First-principles data

Compound  Space group  Case  Method  Remark  Result
the gas-phase reaction Al(C2H5)2(EtCp) → Al(C2H5)(EtCp) + C2H5  -  -  a collision-limit estimate on ωB97M(2)//PBE0-D3(BJ) with Lindemann falloff  not checked against measurements  log10 of the upper limit to the rate constant in s⁻¹ at 300 °C in 100 Pa of N<sub>2</sub> -7.5
gas-phase ligand-exchange intermediate (reactants Rh(CH<sub>2</sub>CHCH<sub>2</sub>)(CO)<sub>2</sub> + AlH<sub>3</sub>, products RhH(CO)<sub>2</sub> + AlH<sub>2</sub>(CH<sub>2</sub>CHCH<sub>2</sub>))  -  singlet, with both the reactant and the product bonds  ωB97X-D3(BJ)  -  S − S(separated reactants) at 298 K and 1 bar -145.3 J/(mol K); length of the additional Rh-Al bond between the two reactants 2.72 angstrom; Mayer bond order (MBO) of the additional Rh–Al bond linking the reactants 0.31; Σq_Hirshfeld (atoms of reactant 1) 0.17 e
reaction PFBr<sub>2</sub>(g) → PBr<sub>2</sub>(g) + F(g)  -  -  PBE0-D3(BJ)//ωB97X-D3(BJ)  not checked against measurements  BDE at 0 K 4.71 eV
Ni vacancy on Al-terminated D513 Ni2Al3(10-10)  -  bulk-terminated, minimum-surface-energy termination  RPBE  the same calculation in r2SCAN missed its lab check on pure metals' adatoms; its lowest form is Al vacancy plus Al on Ni's site; a lower path may exist  migration barrier parallel to [010] 1.88 eV; transition state energy E<sub>TS</sub> along [010] with the unreconstructed defect as the energy zero 1.81 eV; migration energy perpendicular to [010] 2.31 eV; relative saddle energy (path ⊥ [010], unreconstructed defect taken as zero) 2.24 eV
reaction Co(iPr-amd)* → Co(CH3CH(CH2)NC(CH3)NCH(CH3)CH3)* + H* on Co(0001)  -  iPr-amd: N,N'-diisopropylacetamidinate  harmonic transition-state theory on optB88-vdW//rev-vdW-DF2  the same calculation in rev-vdW-DF2 missed its lab check on barriers  log10 of the forward rate constant in s⁻¹ at 200 °C 4.1; log10 of the forward rate constant in s⁻¹ at 300 °C 5.7; log10 of the forward rate constant in s⁻¹ at 400 °C 6.8; log10 of the reverse rate coefficient in s⁻¹ per surface site at 300 °C, for unit coverages of the reacting species 5.5
amorphous InGaZnO4 of low density (5.53 g/cm³)  -  Zn atom (with a share of the trapped electrons; neighbours O at 1.96, 2.09 and 2.34 Å; nearest metal Zn at 2.49 Å; 2.47 Å from the defect) at interstitial H (charge -1; as a hydroxyl; nearest metals Ga at 2.4 Å, Zn at 2.5 Å, Zn at 2.5 Å, Zn at 2.9 Å and Ga at 3.1 Å)  HSE06 ΔSCF on r2SCAN geometries  not checked against measurements; a learned potential made the glass; it may ionize in a larger cell; metals trap two of the electrons, and in HSE06 such forms are almost never as stable as charge +1; includes a lasting rearrangement of the glass; without the cell's charged background, about 0.2 eV higher per unit of positive charge  ΔBE(Zn 2p) relative to the Zn mean in the defect-free film -0.30 eV
amorphous 1:1:2 indium-gallium-zinc oxide  -  Ga atom (with a share of the trapped electrons; neighbours O at 1.83, 1.85 and 1.87 Å; nearest metal Ga at 2.56 Å; 1.56 Å from the defect) at an O vacancy (charge 0; the missing O was bonded to 1 In and 2 Ga; nearest metals Ga at 1.5 Å, Ga at 1.6 Å, In at 2.3 Å, Zn at 3.1 Å and Ga at 3.4 Å)  r2SCAN  a learned potential made the glass  change in s-orbital occupation in the atomic sphere relative to the same atom in the defect-free structure 0.06
silicon (001) (clean, 2x1 reconstruction)  -  band of the rock of SiH2 bonded to Cl and Si (mixed with the motion of the slab's own bonds; one mode per cell) at the reacting site after the step SiH3Cl(g) → SiH2Cl* + H* (at the two atoms of one dimer (bare Si and bare Si)), cell area 2.4 nm²  PBEsol  not checked against measurements; the product may have lower forms  IR intensity per cell with the field normal to the surface 1.4 km/mol
amorphous SiO2 with one OH group to six Si (modelled as Si36O75H6)  -  reaction Si-O + NH3 → Si-NH2 + H-O of one molecule with one Si-O bond, at one 1.61 Å bond picked as typical, with the attacked Si bonded to 4 O, and the leaving O to 2 Si at an angle of 134° to the bond  transition-state theory on r2SCAN+rVV10  not checked against measurements; the glass is a bond-switching model; rough, as the saddle's unstable mode wasn't resolved; no tunnelling or back reaction  log10 of the attempt frequency in s⁻¹ at 25 °C, including the zero-point energy factor 11.0; base-10 logarithm of the unimolecular rate constant in s⁻¹ for reaction of the pre-reactive complex at 400 °C -5.7; lg r at 400 °C (reaction frequency r per bond in s⁻¹, gas uptake equilibrated at 1 bar) -9.8; log10 of the attempt frequency in s⁻¹ at 400 °C, including the zero-point energy factor 10.9; base-10 logarithm of the unimolecular rate constant in s⁻¹ for reaction of the pre-reactive complex at 900 °C 1.3; lg r at 900 °C (reaction frequency r per bond in s⁻¹, gas uptake equilibrated at 1 bar) -3.6
ZrO<sub>2</sub> in the polar orthorhombic Pca2_1 structure with Ca replacing 3.12% of the cations and O vacancies on 1.56% (compensating) and 1.56% (uncompensated) of the O sites  -  stress-free, Zr<sub>31</sub>CaO<sub>62</sub> SQS supercell, one configuration  r2SCAN+rVV10  -  effective coordination number of Ca 5.9; mean bond length at Ca sites 2.297 angstrom; effective coordination number of Zr 6.5; mean bond length at Zr sites 2.142 angstrom; effective coordination number of O 3.4; mean bond length at O sites 2.144 angstrom
monoclinic HfO2  P21/c  F on O's site next to F on O's site, charge -2, on the O site with 3 Hf at 2.04 to 2.14 Å, atom: Hf with 5 O at 2.06 to 2.66 Å and 1 F at 2.25 Å, 1.8 Å from the defect  HSE06 ΔSCF on r2SCAN geometries  such values missed their lab check, which had only other elements; the frozen core may make Hf's shifts 10 to 20% too large  Hf 4f XPS chemical shift relative to the defect-free host -2.39 eV
CH<sub>3</sub>* → CH<sub>2</sub>* + H* on CH<sub>3</sub>-precovered Mo(110) (7.1 CH<sub>3</sub>/nm²)  -  surface cell area 1.12 nm²  harmonic transition-state theory on r2SCAN+rVV10//rev-vdW-DF2  the same calculation in rev-vdW-DF2 missed its lab check on clean surfaces' barriers; the layer rearranges into a higher form than its reference, and a lower one may exist  log10 of the reverse rate coefficient in s⁻¹ per surface site at 300 °C, for unit coverages of the reacting species 3.6
trimethylsilylated α-cristobalite SiO<sub>2</sub>(101) (2.4 OSiMe3/nm², 2.4 OH/nm²)  -  surface Si atom (bonded to O and 2 C, and to F of the adsorbate; 1.4 Å below the adsorbate-free surface's top heavy atom; one of 2 alike) beside reacted ClF3 (split into CH3Cl (with CH3 from the slab, with no bond to the surface), CH3F (with CH3 from the slab, with no bond to the surface) and 2 × F (on Si)), 0.61 nm⁻² coverage  r2SCAN on r2SCAN+rVV10 geometries  one of several forms of this termination; other products may be lower  ground-state QTAIM charge of Si 3.02 e; Q<sub>Bader</sub> of Si (final state, incl. core-hole charge) 2.57 e
Σ17 (334)[1-10] symmetric tilt grain boundary in bcc Nb  -  -  r2SCAN + Landauer transport  this method missed its lab check; may not be converged  resistance-area product 0.518 fΩ m²; mean electron reflectivity 49.2 %; area-normalized Landauer conductance 0.9511 ×10¹⁵ S/m²
sinoite (disilicon dinitride oxide)  -  oxygen monovacancy next to fluorine substituting for oxygen (VO–FO), charge -1, atom: Si with 1 F at 1.77 Å, 3 N at 1.79 to 1.93 Å and 1 Si at 2.44 Å, 1.2 Å from the defect  PBEsol ΔSCF on r2SCAN geometries  such values missed their lab check; the frozen core may make Si's shifts 10 to 20% too large  Si 2p XPS chemical shift relative to the defect-free host -1.20 eV
amorphous 2:2:1 indium-gallium-zinc oxide  -  O atom (bonded to 1 In, 1 Ga and 1 Zn at 1.88 to 2.06 Å), defect-free, melt-quenched sample 4  LAK on r2SCAN geometries  such values missed their lab check; a learned potential made the glass  oxygen-17 quadrupolar coupling C_Q 4.40 MHz
otherwise H-covered Ge(001)-2×1  -  reaction Si3H8(g) → Si2H5* + SiH3* (dissociative adsorption) at the two atoms of one dimer (bare Ge and bare Ge), 2.56 nm² cell  r2SCAN+rVV10  this method missed its lab check on barriers; one fragment hasn't reached its own site; other bonds change too  reverse barrier height E<sub>b</sub>,rev 0.25 eV
clean Ru(0001)  -  reaction [C4H9S]* + Ta(NMe2)5 → NMe2* + [C4H9S]Ta(NMe2)4 (Ta(NMe2)5 = pentakis(dimethylamido)tantalum) at a full inhibitor layer of butanethiol (bound by BuSH → C4H9S* + ½ H2; 5.7 per nm²), less one molecule per cell,, 10 Pa gas pressure, 1.57 nm² cell  transition-state theory on r2SCAN+rVV10  not checked against measurements; a structure isn't fully relaxed; an inhibitor lifts off the surface, over an unknown barrier; from a constrained structure, not a true saddle; the final products' energy is unknown; with estimated vibrations  log10 of the net rate per site in s⁻¹ at 150 °C, for this reaction in the absence of competing ones -74.1; log10 of the net rate per site in s⁻¹ at 250 °C, for this reaction in the absence of competing ones -61.2; log10 of the net rate per site in s⁻¹ at 350 °C, for this reaction in the absence of competing ones -52.5
amorphous TiO2 with 4.1 OH per nm²  -  reaction [C5H6N]* + Ru(tmm)(CO)3 → [C5H6N]Ru(tmm)(CO)2* + CO (Ru(tmm)(CO)3 = tricarbonyl(trimethylenemethane)ruthenium) at a full inhibitor layer of pyridine (bound by pyridine + H* → C5H6N*; 1.4 per nm²), 1.46 nm² cell  ωB97M-V//r2SCAN+rVV10  not checked against measurements; from a constrained structure, not a true saddle; one patch of a glass that a learned potential made; the reference layer relaxed to a lower form  apparent barrier (transition state vs. separated reactants) 1.63 eV; E<sub>a</sub> from the adsorbed state 2.42 eV
decomposition of adsorbed Co(CH<sub>3</sub>CH(CH<sub>3</sub>)NC(CH<sub>2</sub>)NCH(CH<sub>3</sub>)CH<sub>3</sub>) to an adsorbed Co atom and adsorbed CH<sub>3</sub>CH(CH<sub>3</sub>)NC(CH<sub>2</sub>)NCH(CH<sub>3</sub>)CH<sub>3</sub> on the Si-terminated (111) surface of CoSi<sub>2</sub>  -  -  harmonic transition-state theory on rev-vdW-DF2  this method missed its lab check on barriers; the saddle has no imaginary mode on a rigid slab; DFT didn't follow the whole path; the saddle is mainly another motion than the bond's breaking  log10 of the forward rate constant in s⁻¹ at 200 °C 0.0; log10 of the forward rate constant in s⁻¹ at 300 °C 2.3; log10 of the forward rate constant in s⁻¹ at 400 °C 4.0; log10 of the reverse rate coefficient in s⁻¹ per surface site at 300 °C, for unit coverages of the reacting species 1.3
the gas-phase protolysis Co(acac)2 + HCl → Co(acac)Cl + Hacac  -  Hacac: acetylacetone (enol), acac: acetylacetonate  PW6B95-D3(BJ)//ωB97X-D3(BJ)  the same calculation in ωB97M-V missed its lab check on activation energies; the saddle lies below the separated products  enthalpy change from separated reactants to the quartet-path TS at 298 K 5.7 kJ/mol
isolated neutral Mg–Rb atom pair  -  lowest electronic state found, classical scattering, repulsive part of the potential, Rb projectile on a stationary Mg target, lab-frame energy  scalar-relativistic r2SCAN  not checked against measurements  S<sub>n</sub>(E = 452 eV) 582 eV Å²; S<sub>n</sub>(E = 1355 eV) 934 eV Å²; S<sub>n</sub>(E = 4516 eV) 1510 eV Å²; S<sub>n</sub>(E = 13549 eV) 2060 eV Å²
amorphous In-Ga-Zn oxide (In:Ga:Zn = 3:1:2)  -  In atom (neighbours O at 2.12, 2.16, 2.19, 2.19, 2.32 and 2.37 Å; nearest metal Zn at 2.97 Å; 5.64 Å from the defect) at an O vacancy (charge +1; the missing O was bonded to 1 In, 1 Ga and 2 Zn; nearest metals Ga at 1.9 Å, Zn at 2.0 Å, Zn at 2.4 Å, In at 2.6 Å and In at 3.4 Å)  r2SCAN  a learned potential made the glass; this form is never the stable one in HSE06  s-orbital spin population in the atom's PAW sphere 0.002 electrons; p-orbital spin population in the atom's PAW sphere 0.001 electrons; d spin density integrated over the atom's PAW sphere 0.001 electrons
product complex of the gas-phase ligand exchange TaF5 + Al(N(CH3)2)3 → Ta(N(CH3)2)F4 + Al(N(CH3)2)2F  -  singlet spin state  ωB97X-D3(BJ)  -  d(Al–F) for the bond formed by the reaction 1.68 angstrom; MBO of the Al–F bond that forms in the reaction 1.10
Si dangling bond back-bonded to three O atoms near the interface of SiO<sub>2</sub> on the polar (0001) and (000-1) faces of 4H-SiC  -  4.6 Å into the amorphous SiO2 from interface 1, the Si face, (0001), of 4H-SiC against SiO2, total charge 0, reaction: Si-H + H2O → Si-OH + H2  HISS  one path at one site in one model; not checked against measurements  ΔE‡ (forward) 2.03 eV; back-reaction barrier, E<sub>b</sub>,rev 2.76 eV; reaction energy, ΔE -0.73 eV
the reaction SiBr2N(CH3)2* → N(CH3)2* + SiBr2* on Si-terminated TaSi2(10-12)  -  -  optB88-vdW//rev-vdW-DF2  not checked against measurements  energy of reaction with all species adsorbed separately 0.21 eV
breakdown of P(CH<sub>3</sub>)<sub>2</sub> already adsorbed on copper (111) into PCH<sub>3</sub>* and CH<sub>3</sub>*  -  -  harmonic transition-state theory on optB88-vdW//rev-vdW-DF2  the same calculation in rev-vdW-DF2 missed its lab check on barriers  log10 of the forward rate constant in s⁻¹ at 200 °C -1.1; log10 of the forward rate constant in s⁻¹ at 300 °C 1.3; log10 of the forward rate constant in s⁻¹ at 400 °C 3.0; log10 of the reverse rate coefficient in s⁻¹ per surface site at 300 °C, for unit coverages of the reacting species 6.5
carbon-doped oxide (SiCOH) with two CH3 for every three Si (amorphous Si<sub>27</sub>C<sub>18</sub>O<sub>45</sub>H<sub>54</sub> model)  -  reaction Si-O + HBr → Si-Br + H-O of one molecule with one Si-O bond, for one 1.65 Å Si–O bond selected for low transition-state energy, attacked Si coordinated by 3 O and 1 C, leaving O by 2 Si, Si–O–Si angle 127°  PBE0-D3(BJ) on r2SCAN+rVV10 geometries  the glass is a bond-switching model  calculated band gap at Γ of the host cell before the molecule is added 7.88 eV; calculated Γ-point band gap of the supercell in the pre-reaction complex 7.64 eV; calculated band gap E<sub>g</sub> at Γ for the transition structure 7.02 eV; calculated Γ-point band gap of the product supercell 7.90 eV
gas-phase dissociative electron attachment e⁻ + AlMe3(C2H4) → AlMe3⁻ + C2H4  -  -  ωB97M-V//ωB97X-D3(BJ)  not checked against measurements  thermodynamic threshold energy at 0 K 0.50 eV
gaseous NiO  -  name: nickel monoxide  binary-encounter-Bethe (BEB) theory on Hartree-Fock orbitals with an ωB97M-V threshold  not checked against measurements; its ionization threshold is unsure; Hartree-Fock's electronic state may differ from DFT's  total electron ionization cross section at 10 eV 0.0988 Å²; total electron ionization cross section at 12 eV 0.319 Å²; total electron ionization cross section at 15 eV 0.709 Å²; total electron ionization cross section at 20 eV 1.45 Å²; total electron ionization cross section at 30 eV 2.59 Å²; total electron ionization cross section at 50 eV 3.65 Å²
SiHCl<sub>2</sub>/RuSi(110) (CsCl-type, Ru/Si-terminated)  -  -  rev-vdW-DF2  this method missed its lab check  formation energy relative to HCl(g), SiH<sub>4</sub>(g) and H<sub>2</sub>(g) -3.10 eV
C  Fd-3m  O on C's site next to Sn on C's site, charge -2, atom: Sn with 1 O at 1.82 Å and 7 C at 1.93 to 2.55 Å, part of the defect  HSE06 ΔSCF on r2SCAN geometries  such values missed their lab check, which had only other elements  Sn 3d core-level shift with respect to Sn_C in the 0 charge state -2.48 eV